Computed values

| crystal | system | method | remark | binding energy of H and F relative to the free atoms (positive = bound), charge 0 in initial and final configurations [eV] | binding energy of H and F relative to the free atoms (positive = bound), charge -1 in initial and final configurations [eV] | binding energy of H and F relative to the free atoms (positive = bound), charge -2 in initial and final configurations [eV] | binding energy (positive if bound) relative to a free H atom and a free F atom (Fermi level at the CBM of GaN) [eV] |
|---|---|---|---|---|---|---|---|
| N vacancy with added H and F near the interface of Al2O3 on GaN(0001) | 1.5 Å inside GaN from interface 1, Al2O3/GaN on the (0001) Ga face | HISS | one site in one model; not checked against measurements | 6.41 | 6.96 | 7.42 | 6.96 |